DFT results

1. intermetallic Ta2AuAl, (110)-oriented slab, t ≈ 8 Å, outermost Al atoms replaced with In: PBEsol average DOS within approximately ±0.2 eV of the Fermi level 0.728 states/eV per atom
2. tetragonal lanthanum ruthenium iron phosphide LaRuFeP2(100) surface [I-4m2], 5.9 Å thick film: PBEsol average DOS within approximately ±0.2 eV of the Fermi level 0.977 states/eV per atom
3. trigonal cobalt silicide Co2Si3(0001) surface [P-3m1], 4.6 Å thick film: r2SCAN (remark: doubtful: a missing or small moment may come from starting with too little spin, or none) average DOS within approximately ±0.2 eV of the Fermi level 0.672 states/eV per atom
4. intermetallic Zr6Ga2Al, (10-10)-oriented slab, thickness: approx. 13 Å, indexing: ordered cell: WC average DOS within approximately ±0.2 eV of the Fermi level 1.426 states/eV per atom